## tetragonal Cs5AuPoO2 [P4/mmm]
r2SCAN + SOC results
VB spin splitting: 0.00 meV
VB spin-splitting coefficient α: 0.00 eV Å
conduction-band spin splitting: 0.00 meV
spin-splitting parameter α of the conduction band: 0.00 eV Å

## SrCaZn2As3 [C2/m]
r2SCAN + SOC results
VB spin splitting: 0.00 meV
VB spin-splitting coefficient α: 0.00 eV Å
conduction-band spin splitting: 0.00 meV
spin-splitting parameter α of the conduction band: 0.00 eV Å

## orthorhombic CsAg2Br3 [Cmcm]
r2SCAN + SOC results
VB spin splitting: 0.00 meV
VB spin-splitting coefficient α: 0.00 eV Å
conduction-band spin splitting: 0.00 meV
spin-splitting parameter α of the conduction band: 0.00 eV Å

## C3H10BF4N [P21/m]
r2SCAN + SOC results
VB spin splitting: 0.00 meV
VB spin-splitting coefficient α: 0.00 eV Å
conduction-band spin splitting: 0.00 meV
spin-splitting parameter α of the conduction band: 0.00 eV Å